First-principles data

Task: estimate the r²SCAN result for an O atom (bonded to 1 Ga and 3 Zn; 2.39 Å from the defect) at interstitial H (charge +1; as a hydroxyl; nearest metals Zn at 2.3 Å, Zn at 2.3 Å, Zn at 2.5 Å, In at 2.6 Å and Ga at 2.9 Å) in InGaZnO4 with an amorphous structure (remark: such values missed their lab check; a learned potential made the glass).
Answer: nuclear quadrupole coupling constant C_Q of ¹⁷O -1.50 MHz and electric-field-gradient (EFG) asymmetry η 0.24

Task: estimate the LAK on r²SCAN geometries result for an O atom (bonded to 1 In, 1 Ga and 2 Zn; 2.78 Å from the defect) at an O vacancy (charge 0; the missing O was bonded to 1 In and 3 Zn; nearest metals In at 1.7 Å, Zn at 2.0 Å, Zn at 2.3 Å, Zn at 2.5 Å and Zn at 3.4 Å) in a-InGaZnO (In:Ga:Zn = 3:1:2) (remark: such values missed their lab check; a learned potential made the glass; it may ionize in a larger cell).
Answer: nuclear quadrupole coupling constant C_Q of ¹⁷O 2.58 MHz

Q: What does LAK on r²SCAN geometries give for an O atom (bonded to 1 In and 4 Zn at 2.00 to 2.35 Å) in In-Zn-O in the amorphous phase (In:Zn at. ratio 1:3) (defect-free, melt-quenched sample 4) (remark: such values missed their lab check; a learned potential made the glass)?
A: The nuclear quadrupole coupling constant C_Q of ¹⁷O is 2.50 MHz.